compound  space group  functional  remark  ΔE_mix vs. P3121 GeO2 and P3121 TiO2 [meV per atom]
TiGe2O6  C2, no. 5  WC  doubtful: it includes the strain energy of another functional's geometry  0.427